With DFT (r2SCAN), we obtain for ordered ZrMnIn0.5Ga0.5 (Cmcm) a net magnetic moment μ of 0.0 μB per atom.

With DFT (r2SCAN), we obtain for ScHfRh6Be (F-43m) an incompressibility of 211 GPa.

Calculations on Ra3Ba2Zr3O11 (P4/mmm) with DFT-PBEsol yield a mean atomic volume of 17 Å³ per atom.

Calculations on Cs4BTe2I3 (C2/m) with DFT (r2SCAN) yield a net magnetic moment μ of 0.0 μB per atom.